First-principles data

crystal, symmetry, system, theory, remark, result
Al(CH3)2Cl* dissociation to Al(CH3)2* + Cl* at the (321) surface of molybdenum, -, -, harmonic transition-state theory on rev-vdW-DF2, "this method missed its lab check on barriers; it probably has a faster way to split; no saddle, as the path falls straight to the products", "log10 of the backward rate constant in s⁻¹ (300 °C, per site at unit coverages) 6.0; log10 of the reaction probability per collision from the gas (300 °C) 0.0"
V_O defect in the interface region of SiO2 on Si(001), -, "0.0 Å into the Si from interface 1, total charge 0, reaction: Si-Si + HF → Si-F + H-Si", r²SCAN+rVV10, "one path at one site in one model; an end point may not be fully relaxed; more than one step, with one saddle converged; the path dips below its start; the reactants have a lower arrangement; not checked against measurements", forward barrier 1.41 eV
the fourth transition state in the aqueous cleavage of the Si-N bond of Si(NH2)F2-NH2 (a cluster model of silicon nitride) by HF2⁻, -, "3 further explicit waters, etchant at 1 mol/L, associative path; at this point: Si-N breaks", ωB97M-V/SMD//B3LYP-D4, -, Si-N Wiberg bond order (bond to the leaving group) 0.08; intrinsic atomic orbital charge on the central Si 1.98 e; intrinsic atomic orbital charge on the leaving N -0.85 e
"aqueous Si(NH2)3-N(CH3)2 + HF reaction (Si–N cleavage, SiCN cluster model)", -, "plus 3 explicit H2O, etchant conc. 1 M, proceeding associatively", r²SCAN-D4/SMD//B3LYP-D4, this method missed its lab check; ωB97M-V's Si-N barriers are far below those from measured etch rates, "Gibbs energy barrier at 25 °C (largest rise from the reactants or any minimum reached first) 25.9 kJ/mol; log10 of the Eyring rate per bond in s⁻¹ (25 °C, 1 mol/L of etchant) 8.3"
tetragonal SrTiO3, I4/mcm, "vacancy of O, charge +2, on the O site with 2 Ti at 1.96 Å and 4 Sr at 2.76 Å, atom: Ti with 5 O at 1.78 to 1.94 Å, 2.1 Å from the defect", HSE06 ΔSCF on r²SCAN geometries, "such values missed their lab check, which had only other elements", core-level Ti 2p binding-energy shift (relative to the perfect crystal) -0.32 eV
gas-phase reaction PCl2(OiPr) → PCl2 + OiPr, -, -, ωB97M-V//PBE0-D3(BJ), not checked against measurements, bond dissociation enthalpy at 298 K 376.4 kJ/mol; Gibbs energy of reaction at 298 K and 1 bar 319 kJ/mol; Gibbs energy of reaction at 500 K and 1 bar 279 kJ/mol; Gibbs energy of reaction at 700 K and 1 bar 239 kJ/mol
a-InGaZnO4 model prepared by cooling at 270 K/ps, -, "In atom (bonded to 5 O and 1 H; to 6 O without the defect; 1.98 Å from the defect) at an O vacancy holding two H (charge 0; as two H on metals; the missing O was bonded to 2 In and 2 Ga; nearest metals Ga at 1.8 Å, In at 2.1 Å, Ga at 2.4 Å, In at 2.5 Å and In at 3.6 Å)", DFT-r2SCAN, not checked against measurements; a learned potential made the glass; with the core hole its sign may differ, initial-state In 1s binding-energy shift (relative to its element's mean in the defect-free film) 0.08 eV; initial-state In 1s binding-energy shift (relative to the same atom without the defect) 0.54 eV
gaseous Co2(CO)8, -, name: dicobalt octacarbonyl, binary-encounter-Bethe (BEB) theory on Hartree-Fock orbitals with an ωB97M-V threshold, not checked against measurements; its ionization threshold is unsure; Hartree-Fock's electronic state may differ from DFT's, "electron-impact ionization rate coefficient (Maxwellian electrons, kT = 2 eV) 4.8e-16 m³/s; electron-impact ionization rate coefficient (Maxwellian electrons, kT = 3 eV) 3e-15 m³/s; electron-impact ionization rate coefficient (Maxwellian electrons, kT = 5 eV) 1.9e-14 m³/s; electron-impact ionization rate coefficient (Maxwellian electrons, kT = 10 eV) 1.2e-13 m³/s"
"SiMe3Cl adsorbed on Ir(111), with a quarter layer of O in fcc hollows (2×2)", -, "coverage 0.98 per nm², reacted: split into SiC3H9 (on O) and Cl (on Ir), 1 Si-Cl bond opened", rev-vdW-DF2, not checked against measurements; other products may be lower, reactive adsorption energy from the gas (negative if exothermic) -1.36 eV
clean (110) surface of tungsten, -, "reaction [C5H7O2]* + Mo(cht)(CO)3 → [C5H7O2]Mo(cht)(CO)2* + CO (Mo(cht)(CO)3 = tricarbonyl(cycloheptatriene)molybdenum) at a full inhibitor layer of acetylacetone (enol) (bound by Hacac → C5H7O2* + ½ H2; 2.7 per nm²), 1.48 nm² periodic slab, gas held at 10 Pa", transition-state theory on r²SCAN+rVV10, "not checked against measurements; a spectator ligand has slipped on or left its metal; from a constrained structure, not a true saddle; with estimated vibrations", log10 of the prefactor of the reaction from the adsorbed state in s⁻¹ (250 °C) 9.4; log10 of the rate constant of the reaction from the adsorbed state in s⁻¹ (250 °C) -11.7
"amorphous Si3N4 film surface with NH2 and NH site densities of 4.3 and 4.3 nm⁻², respectively", -, "HCOOH adsorbed, in-plane cell area 1.16 nm²", r²SCAN+rVV10, one patch of a glass that a learned potential made; the slab has a lower form, shortest distance from the molecule's H to the surface's N 1.51 Å; shortest distance from the molecule's O to the surface's H 1.86 Å; elongation of the molecule's most stretched O-H bond on adsorption 10 %; net Bader charge of the adsorbed molecule -0.11 e
amorphous Ga-Zn oxide (Ga:Zn = 1:5), -, "H atom (neighbours Zn at 1.56 Å (which has 3 O); nearest O at 2.75 and 2.85 Å) at interstitial H (charge -1; as H on metal; nearest metals Zn at 1.6 Å, Zn at 2.7 Å, Zn at 2.8 Å, Zn at 3.0 Å and Zn at 3.2 Å)", LAK on r²SCAN geometries, "such values missed their lab check, which had only other elements; a learned potential made the glass; usually not the lowest form at this charge; includes a lasting rearrangement of the glass", quadrupole coupling C_Q of ²H 0.069 MHz; field-gradient asymmetry η 0.03